First-principles data

formula; system; functional; remark; shortest bond from adsorbate N to surface H [Å]; shortest hydrogen bond (N-H···O, from the adsorbate's H to the acceptor) [Å]; largest change in C-N bond length on adsorption [Å]; largest change in C-H bond length on adsorption [Å]
NMe3 adsorbed on TiN(111), with a full layer of O in the places of the next N, and H on one O in three; molecularly adsorbed at 1.08 per nm²; r²SCAN+rVV10; an idealized termination; 1.16; 1.31; 0.024; -0.013